DFT results

At the DFT-PBEsol level, tetragonal U4Te3O4 (I4/mmm, tetragonal) (+4.5% [001] uniaxial strain, lateral dimensions fixed) shows a magnetic moment per atom of 0.9 μB/atom.
At the DFT-HSE06 level, cubic AlNi4W (F-43m, cubic) (in the WMn4Al lattice) (remark: doubtful) shows a magnetic moment per atom of 0.9 μB/atom.
According to MS1, rhombohedral PrRbSe2 (R-3m, rhombohedral) has a magnetic moment per atom of 0.5 μB/atom.
At the DFT-PBEsol level, cubic Pt7Co (Fm-3m, cubic) (ferromagnetic (111) sheets with alternating magnetization) (remark: doubtful) shows a magnetic moment per atom of 0.0 μB/atom.
According to mBEEF, trigonal disodium hexafluoroiridate (P-31m, trigonal) (under biaxial strain of +1% in the (0001) plane) has a magnetic moment per atom of 0.1 μB/atom.
According to DFT-HSE06, trigonal MnPtPdTe6 (P312, trigonal) has a magnetic moment per atom of 0.4 μB/atom.
At the DFT-r2SCAN level, triclinic MnMg2N3 (P-1, triclinic) shows a magnetic moment per atom of 0.0 μB/atom.
At the DFT-r2SCAN level, Fe3Co4Ga2 (P-3m1) shows a magnetic moment per atom of 1.5 μB/atom.